At the r2SCAN+rVV10 level, BCl3 adsorbed on monolayer MoSe2 (freestanding) (coverage 0.66 per nm², intact) shows a closest-contact distance between adsorbate B and surface Se atoms not bonded to each other of 3.37 Å and a maximum change in B–Cl bond length upon adsorption of 0.003 Å.